First-principles data

## Si: silicon with 2 Na and 1 H added, and 1 Si removed, in charge state −1, structure ec0018
PBEsol results
energy from the start: 0.37 eV

## ZnW2S7 (C2)
r2SCAN+D4 results
formation energy: -0.5 eV per atom

## CdZrF6 (cadmium hexafluorozirconate) (R-3)
DFT-r2SCAN results
hole self-trapping energy: 1.83 eV
depth of the self-trapped hole's level: 4.56 eV

## PtIn8O8 (Fm-3m)
DFT-r2SCAN results
volume: 16 Å³ per atom

## B2 RhGa (210) surface
DFT-r2SCAN results
surface energy: 1.5 J/m²

## ReBe2 (Fd-3m)
DFT-PBE results
formation energy: -0.4 eV per atom

## BaPtGe3 (I4mm)
r2SCAN+rVV10 results
formation energy: -0.7 eV per atom

## BaIrP (110) surface (P2_13), alternative termination
DFT-PBE results
surface energy: 0.9 J/m²

## Li3Mg2SbTe2 (R3m)
DFT-r2SCAN results
magnetic moment: 0.0 μB per atom

## NaCdPO4 (sodium cadmium orthophosphate) (Fdd2)
r2SCAN+rVV10 results
density: 4.50 g/cm³
cohesive energy: 4.73 eV/atom

## Cs4Sb2O5 (Cm)
DFT-r2SCAN results
magnetic moment: 0.0 μB per atom

## MgHg2CdS4 (P-4m2)
DFT-r2SCAN results
volume: 25 Å³ per atom